DFT results

In2KS3 [#164] / r2SCAN+rVV10, for the best-conducting or the mean polarisation / photon energy at which transitions between bands give an ε2 of 1 for the best-conducting or the mean polarisation 1.31 eV / energy of the lowest plasmon for the best-conducting or the mean polarisation 1.64 eV
Cu4Na3Se4 [#12] / r2SCAN+rVV10, from the Fermi surface / mean plasma frequency 2.31 eV
In2TeSe4 [#87] / r2SCAN+rVV10 / static permittivity 18
In4Pd [#124] / r2SCAN+rVV10 / volume 23 Å³ per atom
Ru2LaSi2 [#139] / anisotropic Eliashberg theory in PBEsol / superconducting temperature by anisotropic Eliashberg theory 0.0 K
Hg2YLu [#225] / r2SCAN / volume 25 Å³ per atom
Cs3KTe2 [Cmcm] / r2SCAN / density 3.48 g/cm³ / energy above competing phases 78 meV/atom / cohesive energy 2.42 eV/atom
TlTe3 [Cmcm] / r2SCAN+rVV10 / density 6.84 g/cm³ / energy above competing phases 80 meV/atom / cohesive energy 2.53 eV/atom / states at Fermi level 0.43 per eV per atom
Nb5W [Cmmm] / B3LYP / density 10.01 g/cm³
Ni2LiNaGe2 [#99] / r2SCAN / volume 17 Å³ per atom
Bi4Pb3Ba [#123] / r2SCAN+rVV10 / density 10.26 g/cm³ / energy above competing phases 88 meV/atom / cohesive energy 2.93 eV/atom / states at Fermi level 0.58 per eV per atom
DySBr [#59] / r2SCAN+D4 / density 5.14 g/cm³ / energy above competing phases -8 meV/atom [experimental value: density 5.24 g/cm³ (FeOCl type, X-ray density)]
MgYLiAs2 [#156] / HSE06 / calculated least direct gap 2.45 eV / density 4.16 g/cm³ / energy above competing phases 33 meV/atom
PtAc2BaO5 [#127] / r2SCAN / calculated least direct gap 3.10 eV
Ti2Nb2Hg [I4/mmm] / anisotropic Eliashberg theory in PBEsol / superconducting temperature by anisotropic Eliashberg theory 1.6 K
NbAlO3 [#187] / r2SCAN / energy above competing phases 0 meV/atom